Ba2SrSbO6 [Fm-3m] by r2SCAN -> absolute local spin moment on O including SOC 0.16 μB, net spin moment with SOC 1.00 μB per formula unit